Simulation summary

Co20Al3B6 in Fm-3m | DFT (r2SCAN) | formation energy -0.20 eV per atom
L12 LuAl3 in Pm-3m | DFT (r2SCAN) | formation energy -0.45 eV per atom
Cd9O2S7 in P2_1 | r²SCAN+rVV10 | formation energy -0.86 eV per atom
TaIr6Ga in Fm-3m | DFT (r2SCAN) | formation energy -0.40 eV per atom